Computed values

ZrAuGa (P63mc)
functional: DFT-LDA
N(E) within ~0.2 eV of EF: 0.304 states/eV per atom
total-energy difference E − E_F4̄3m: -69.90 meV per atom

BeCu2SnTe4 (I-42m)
functional: r²SCAN+rVV10
N(E) within ~0.2 eV of EF: 0.079 states/eV per atom

tetragonal intermetallic Ta₂Ir (I4/mcm, no. 140)
functional: DFT (PBEsol)
N(E) within ~0.2 eV of EF: 0.814 states/eV per atom
polycrystalline shear modulus in the Voigt-Reuss-Hill approximation: 84.92 GPa
aggregate Young's modulus Y (VRH): 229.7 GPa
stiffness matrix element C11: 381.0 GPa
stiffness matrix element C12: 221.0 GPa
stiffness matrix element C13: 169.2 GPa

bcc Na, -2.25% biaxial strain in the (111) plane, other dimensions held
functional: r²SCAN+D3(BJ)-ATM
N(E) within ~0.2 eV of EF: 0.424 states/eV per atom
mean Fermi speed: 11.38 10⁵ m/s
polarization-averaged intraband plasma energy: 6.331 eV
ωp (basal plane): 6.336 eV
Drude plasma energy ħω_p along the c axis: 6.322 eV
product of resistivity and electron mean free path, averaged over directions: 13.55 10⁻¹⁶ Ω m²
measured: unstrained Na (Im-3m): plasma energy = 5.91 eV (from optical plasma edge, core polarisation neglected); unstrained Na (bcc, Im-3m): plasma energy = 5.71 eV (optical)

Sr2Au3Ga (Pmm2)
functional: r2SCAN meta-GGA
N(E) within ~0.2 eV of EF: 0.572 states/eV per atom

monoclinic silver bismuth telluride (Ag₃BiTe₄) (C2/m, no. 12)
functional: DFT-LDA
N(E) within ~0.2 eV of EF: 0.385 states/eV per atom

cubic intermetallic WRh₇ (Fm3̄m, no. 225)
functional: SCAN
N(E) within ~0.2 eV of EF: 0.818 states/eV per atom

cubic intermetallic VCu₃ (Pm3̄m, no. 221), on the lattice of VIr3
functional: r2SCAN meta-GGA
N(E) within ~0.2 eV of EF: 0.557 states/eV per atom
mean Fermi speed: 3.852 10⁵ m/s
degree of spin polarisation around EF: 3.33 %
maximum spin magnetic moment on a single atom: 2.525 Bohr magnetons

tetragonal V₃HfCN₃ (I4mm, no. 107), on the lattice of Ti3HfCN3
functional: r²SCAN+D3(BJ)
N(E) within ~0.2 eV of EF: 0.595 states/eV per atom
degree of spin polarisation around EF: 50.23 %
maximum spin magnetic moment on a single atom: 1.190 Bohr magnetons

rhombohedral Ti₂NAs (R3m, no. 160)
functional: r2SCAN meta-GGA
N(E) within ~0.2 eV of EF: 0.185 states/eV per atom
mean Fermi speed: 3.878 10⁵ m/s
polarization-averaged intraband plasma energy: 2.359 eV
ωp (basal plane): 2.443 eV
Drude plasma energy ħω_p along the c axis: 2.180 eV
product of resistivity and electron mean free path, averaged over directions: 38.91 10⁻¹⁶ Ω m²

rhombohedral intermetallic Ba₂Ir₂Zn (R3̄m, no. 166)
functional: HSEsol
N(E) within ~0.2 eV of EF: 0.427 states/eV per atom

cubic intermetallic ScCuNiSn (F4̄3m, no. 216), on the lattice of ScPtNiSn
functional: r2SCAN meta-GGA
N(E) within ~0.2 eV of EF: 0.411 states/eV per atom
mean Fermi speed: 4.499 10⁵ m/s
maximum spin magnetic moment on a single atom: 0.000 Bohr magnetons
polarization-averaged intraband plasma energy: 3.801 eV
product of resistivity and electron mean free path, averaged over directions: 16.48 10⁻¹⁶ Ω m²

orthorhombic tantalum antimonide (TaSb₂) (Immm, no. 71)
functional: DFT (PBEsol)
N(E) within ~0.2 eV of EF: 0.865 states/eV per atom

tetragonal Ca₄GeAs (P4/mmm, no. 123), on the lattice of Ca4SnAs
functional: r2SCAN meta-GGA
N(E) within ~0.2 eV of EF: 0.442 states/eV per atom
polarization-averaged intraband plasma energy: 2.604 eV
ωp (basal plane): 2.519 eV
Drude plasma energy ħω_p along the c axis: 2.768 eV
product of resistivity and electron mean free path, averaged over directions: 31.11 10⁻¹⁶ Ω m²
basal-plane ρλ: 33.76 10⁻¹⁶ Ω m²

tetragonal intermetallic Rh₅Cu (P4/mmm, no. 123), at 16 GPa
functional: vdW-DF2
N(E) within ~0.2 eV of EF: 1.443 states/eV per atom

RuCoPbO6 (P312), at 4 GPa
functional: v2-sregTM
N(E) within ~0.2 eV of EF: 0.464 states/eV per atom
degree of spin polarisation around EF: 24.15 %
maximum spin magnetic moment on a single atom: 1.594 Bohr magnetons

L12 Pt₃In (Pm3̄m, no. 221), +0.75% uniaxial strain along [111]
functional: r2SCAN meta-GGA
N(E) within ~0.2 eV of EF: 0.733 states/eV per atom
mean Fermi speed: 4.132 10⁵ m/s
strain energy Es: 0.650 meV per atom
uniaxial stress (tension positive): 1.697 GPa

cubic silver zinc germanide (AgZnGe) (F4̄3m, no. 216)
functional: r²SCAN+SOC
N(E) within ~0.2 eV of EF: 0.320 states/eV per atom
mean Fermi speed: 10.91 10⁵ m/s

tetragonal HfZrPd₂Cu₂Al₂ (P4̄m2, no. 115)
functional: r2SCAN meta-GGA
N(E) within ~0.2 eV of EF: 0.386 states/eV per atom

rhombohedral copper platinum fluoride (CuPtF₆) (R3̄, no. 148)
functional: DFT (PBEsol)
N(E) within ~0.2 eV of EF: 0.683 states/eV per atom
degree of spin polarisation around EF: -99.87 %
polycrystalline shear modulus in the Voigt-Reuss-Hill approximation: 14.99 GPa
aggregate Young's modulus Y (VRH): 39.71 GPa
stiffness matrix element C11: 49.94 GPa
stiffness matrix element C12: 18.22 GPa

hexagonal intermetallic AgYZn₄ (P6/mmm, no. 191)
functional: HSE06 hybrid DFT
N(E) within ~0.2 eV of EF: 0.316 states/eV per atom

rhombohedral intermetallic CaYIrRh₃ (R3m, no. 160), +1.2% shear strain between [0001] and [1-100]
functional: HSEsol
N(E) within ~0.2 eV of EF: 0.574 states/eV per atom
strain energy Es: 0.465 meV per atom
shear stress component: 0.727 GPa

hexagonal Hf₄AsSnN₂ (P6̄m2, no. 187)
functional: r2SCAN meta-GGA
N(E) within ~0.2 eV of EF: 0.279 states/eV per atom

tetragonal intermetallic Au₂Al (I4/mcm, no. 140), on the lattice of Au2In
functional: MS-PBEl
remark: doubtful
N(E) within ~0.2 eV of EF: 0.321 states/eV per atom

tetragonal intermetallic RhNi₂Zn₃ (P4/mmm, no. 123)
functional: r²SCAN+rVV10
N(E) within ~0.2 eV of EF: 0.338 states/eV per atom

cubic vanadium ruthenium boride (VRu₃B) (Pm3̄m, no. 221)
functional: r²SCAN+rVV10
N(E) within ~0.2 eV of EF: 0.489 states/eV per atom

rhombohedral tin selenide (Sn₂Se₃) (R3̄m, no. 166)
functional: r²SCAN+rVV10
N(E) within ~0.2 eV of EF: 0.317 states/eV per atom

tetragonal intermetallic Mg₂YIr₂ (I4/mmm, no. 139), on the lattice of Mg2YFe2
functional: MS0
N(E) within ~0.2 eV of EF: 0.415 states/eV per atom

osbornite (TiN), +1.2% biaxial strain in the (111) plane
functional: LAK
N(E) within ~0.2 eV of EF: 0.438 states/eV per atom
mean Fermi speed: 6.866 10⁵ m/s
strain energy Es: 5.584 meV per atom
average in-plane stress (tensile positive): 6.867 GPa

orthorhombic intermetallic ZnAg₃ (Pmmm, no. 47)
functional: DFT-LDA
N(E) within ~0.2 eV of EF: 0.279 states/eV per atom
mean Fermi speed: 10.85 10⁵ m/s

rhombohedral In₂Ga₂N₃Sb (R3m, no. 160), at 16 GPa
functional: HSE06 hybrid DFT
remark: doubtful
N(E) within ~0.2 eV of EF: 0.079 states/eV per atom

tetragonal intermetallic PtCuAg₂ (P4mm, no. 99)
functional: r2SCAN meta-GGA
N(E) within ~0.2 eV of EF: 0.326 states/eV per atom
mean Fermi speed: 8.957 10⁵ m/s
polarization-averaged intraband plasma energy: 6.924 eV
ωp (basal plane): 7.143 eV
Drude plasma energy ħω_p along the c axis: 6.465 eV
product of resistivity and electron mean free path, averaged over directions: 9.795 10⁻¹⁶ Ω m²